{"compound": "tetragonal SnO2 (100)", "space_group": "#87", "system": "10.7 Å thin film", "method": "PBEsol", "average distance from each atom to its closest neighbor [angstrom]": 2.036, "slab thickness between the outermost nuclei [angstrom]": 10.32, "separation of the closest pair of atoms [angstrom]": 1.992}
{"compound": "t-LaNbO4 (001)", "system": "5.9 Å thin film", "method": "PBE", "average distance from each atom to its closest neighbor [angstrom]": 1.951, "slab thickness between the outermost nuclei [angstrom]": 4.681, "separation of the closest pair of atoms [angstrom]": 1.830}
{"compound": "zinc-blende CdSe (110)", "system": "6.5 Å thin film", "method": "PBEsol", "average distance from each atom to its closest neighbor [angstrom]": 2.585, "slab thickness between the outermost nuclei [angstrom]": 4.634, "separation of the closest pair of atoms [angstrom]": 2.568}
{"compound": "HfSnS4", "space_group": "P21", "system": "(100) surface, 12.4 Å film", "method": "PBEsol", "average distance from each atom to its closest neighbor [angstrom]": 2.446, "slab thickness between the outermost nuclei [angstrom]": 11.98, "separation of the closest pair of atoms [angstrom]": 2.404}
{"compound": "beta-NaS (11-20)", "system": "11.2 Å thin film", "method": "r2SCAN", "average distance from each atom to its closest neighbor [angstrom]": 2.462, "slab thickness between the outermost nuclei [angstrom]": 8.825, "separation of the closest pair of atoms [angstrom]": 2.147}
{"compound": "RuMnO4", "space_group": "Cmmm", "system": "(010) surface, 12.8 Å film", "method": "PBE", "remark": "doubtful", "average distance from each atom to its closest neighbor [angstrom]": 1.906, "slab thickness between the outermost nuclei [angstrom]": 12.15, "separation of the closest pair of atoms [angstrom]": 1.859}
{"compound": "GaTe", "space_group": "R3m", "system": "sheet, 1 layer", "method": "PBE+D3(BJ)", "average distance from each atom to its closest neighbor [angstrom]": 2.562, "height difference Δz between the highest and lowest atoms [angstrom]": 5.014, "a-axis lattice constant [angstrom]": 4.076}
{"compound": "orthorhombic ordered Zr0.5Ti0.5O2 (100)", "space_group": "#51", "system": "9.7 Å thin film", "method": "PBEsol", "average distance from each atom to its closest neighbor [angstrom]": 1.937, "slab thickness between the outermost nuclei [angstrom]": 8.666, "separation of the closest pair of atoms [angstrom]": 1.785}
{"compound": "tetragonal WGeSi (110)", "space_group": "#107", "system": "9.3 Å thin film", "method": "PBE", "average distance from each atom to its closest neighbor [angstrom]": 2.560, "slab thickness between the outermost nuclei [angstrom]": 7.380, "separation of the closest pair of atoms [angstrom]": 2.508}
{"compound": "VTiGe2", "space_group": "Immm", "system": "(100) surface, 5.3 Å film", "method": "PBE", "average distance from each atom to its closest neighbor [angstrom]": 2.593, "slab thickness between the outermost nuclei [angstrom]": 3.814, "separation of the closest pair of atoms [angstrom]": 2.488}
{"compound": "D022 NbPd3 (100)", "system": "5.8 Å thin film", "method": "PBEsol", "average distance from each atom to its closest neighbor [angstrom]": 2.682, "slab thickness between the outermost nuclei [angstrom]": 3.880, "separation of the closest pair of atoms [angstrom]": 2.652}
{"compound": "tetragonal MnFeAl2Sn2 (001)", "space_group": "#115", "system": "12.0 Å thin film", "method": "PBEsol", "average distance from each atom to its closest neighbor [angstrom]": 2.547, "slab thickness between the outermost nuclei [angstrom]": 9.855, "separation of the closest pair of atoms [angstrom]": 2.432}
{"compound": "trigonal AlB2P3 (11-20)", "space_group": "#156", "system": "6.8 Å thin film", "method": "PBE", "average distance from each atom to its closest neighbor [angstrom]": 2.002, "slab thickness between the outermost nuclei [angstrom]": 6.236, "separation of the closest pair of atoms [angstrom]": 1.906}
{"compound": "orthorhombic TiTaGe2 (010)", "space_group": "#38", "system": "6.0 Å thin film", "method": "LDA", "average distance from each atom to its closest neighbor [angstrom]": 2.579, "slab thickness between the outermost nuclei [angstrom]": 4.366, "separation of the closest pair of atoms [angstrom]": 2.546}
{"compound": "monoclinic CoAuAs2S2 (100)", "space_group": "#4", "system": "11.8 Å thin film", "method": "PBE", "average distance from each atom to its closest neighbor [angstrom]": 2.341, "slab thickness between the outermost nuclei [angstrom]": 10.26, "separation of the closest pair of atoms [angstrom]": 2.199}
{"compound": "rock-salt CaSe (110)", "system": "6.3 Å thin film", "method": "PBE", "average distance from each atom to its closest neighbor [angstrom]": 2.929, "slab thickness between the outermost nuclei [angstrom]": 4.261, "separation of the closest pair of atoms [angstrom]": 2.874}
{"compound": "orthorhombic ordered Ta0.25Nb0.75N (100)", "space_group": "#44", "system": "5.9 Å thin film", "method": "PBEsol", "average distance from each atom to its closest neighbor [angstrom]": 2.100, "slab thickness between the outermost nuclei [angstrom]": 4.214, "separation of the closest pair of atoms [angstrom]": 2.029}
{"compound": "beta-Ga2O3 (001)", "system": "11.3 Å thin film", "method": "r2SCAN", "average distance from each atom to its closest neighbor [angstrom]": 1.843, "slab thickness between the outermost nuclei [angstrom]": 10.35, "separation of the closest pair of atoms [angstrom]": 1.786}
{"compound": "monoclinic ordered Al0.4In0.2Ga0.4P0.6As0.4 (010)", "space_group": "#8", "system": "6.0 Å thin film", "method": "PBE", "average distance from each atom to its closest neighbor [angstrom]": 2.409, "slab thickness between the outermost nuclei [angstrom]": 4.799, "separation of the closest pair of atoms [angstrom]": 2.343}
{"compound": "rhombohedral SrPbCl4 (11-20)", "space_group": "#166", "system": "7.5 Å thin film", "method": "PBE", "average distance from each atom to its closest neighbor [angstrom]": 2.961, "slab thickness between the outermost nuclei [angstrom]": 5.004, "separation of the closest pair of atoms [angstrom]": 2.869}
{"compound": "SnGe2Bi3Sb3Se12", "system": "freestanding sheet", "method": "PBEsol", "average distance from each atom to its closest neighbor [angstrom]": 2.785, "height difference Δz between the highest and lowest atoms [angstrom]": 10.46, "a-axis lattice constant [angstrom]": 6.959, "average distance between Ge and its 3 nearest neighbours [angstrom]": 2.597, "average distance between Sn and its 3 nearest neighbours [angstrom]": 2.799}
{"compound": "double perovskite Sr2MgWO6 (100)", "space_group": "#87", "system": "5.6 Å thin film", "method": "PBE", "average distance from each atom to its closest neighbor [angstrom]": 1.966, "slab thickness between the outermost nuclei [angstrom]": 5.175, "separation of the closest pair of atoms [angstrom]": 1.804}
{"compound": "half-Heusler NiMnSb (110)", "space_group": "#216", "system": "4.1 Å thin film", "method": "PBEsol", "average distance from each atom to its closest neighbor [angstrom]": 2.402, "slab thickness between the outermost nuclei [angstrom]": 2.284, "separation of the closest pair of atoms [angstrom]": 2.348}
{"compound": "L10 NiZn", "space_group": "P4/mmm", "system": "(110) surface, 9.6 Å film", "method": "PBE", "average distance from each atom to its closest neighbor [angstrom]": 2.492, "slab thickness between the outermost nuclei [angstrom]": 7.870, "separation of the closest pair of atoms [angstrom]": 2.441}
{"compound": "tetragonal Fe2PCl", "space_group": "#99", "system": "freestanding sheet, 4L", "method": "rev-vdW-DF2", "remark": "doubtful", "average distance from each atom to its closest neighbor [angstrom]": 2.186, "height difference Δz between the highest and lowest atoms [angstrom]": 17.48, "mean interlayer spacing ⟨d⟩ [angstrom]": 5.000}
{"compound": "hexagonal HfMoN2 (11-20)", "space_group": "#187", "system": "8.8 Å thin film", "method": "PBEsol", "average distance from each atom to its closest neighbor [angstrom]": 2.105, "slab thickness between the outermost nuclei [angstrom]": 7.510, "separation of the closest pair of atoms [angstrom]": 1.998}
{"compound": "wolframite-type MgWO4 (001)", "space_group": "#13", "system": "7.4 Å thin film", "method": "PBEsol", "average distance from each atom to its closest neighbor [angstrom]": 1.850, "slab thickness between the outermost nuclei [angstrom]": 6.786, "separation of the closest pair of atoms [angstrom]": 1.767}
{"compound": "monoclinic NaSb (001)", "space_group": "#14", "system": "5.5 Å thin film", "method": "PBEsol", "average distance from each atom to its closest neighbor [angstrom]": 3.014, "slab thickness between the outermost nuclei [angstrom]": 3.959, "separation of the closest pair of atoms [angstrom]": 2.870}
{"compound": "rhombohedral Cu5Zn2 (11-20)", "space_group": "#166", "system": "3.9 Å thin film", "method": "PBE", "average distance from each atom to its closest neighbor [angstrom]": 2.499, "slab thickness between the outermost nuclei [angstrom]": 2.709, "separation of the closest pair of atoms [angstrom]": 2.417}
{"compound": "tetragonal TiTaO4 (110)", "space_group": "#109", "system": "4.7 Å thin film", "method": "PBEsol", "average distance from each atom to its closest neighbor [angstrom]": 1.890, "slab thickness between the outermost nuclei [angstrom]": 4.593, "separation of the closest pair of atoms [angstrom]": 1.875}
{"compound": "RuNiSi2", "system": "(110)-oriented film, thickness ~8 Å, Co replacing the outermost Ru atoms", "method": "PBEsol", "average distance from each atom to its closest neighbor [angstrom]": 2.384, "height difference Δz between the highest and lowest atoms [angstrom]": 6.259, "dNN between a substituted site and the rest of the film [angstrom]": 2.274}
{"compound": "monoclinic TiW3 (100)", "space_group": "#12", "system": "8.9 Å thin film", "method": "r2SCAN", "average distance from each atom to its closest neighbor [angstrom]": 2.679, "slab thickness between the outermost nuclei [angstrom]": 6.669, "separation of the closest pair of atoms [angstrom]": 2.656}